Simulation summary

orthorhombic Ca1 H1 N1 [#62]; DFT-r2SCAN; ε(0): 26